First-principles data

| crystal | system | method | remark | Bader charge on Ta at the site of attack [e] | Bader charge on the leaving N atom [e] |
|---|---|---|---|---|---|
| a-Ta₃N₅ | reaction Ta-N + H2S → Ta-SH + H-N of one molecule with one Ta-N bond, at a 2.09 Å Ta–N bond taken as representative, attacked Ta coordinated to 5 N, leaving N to 4 Ta at angles of 97°, 99° and 148° to the bond, before the molecule approaches | r²SCAN+rVV10 | a learned potential made the glass | 2.53 | -1.60 |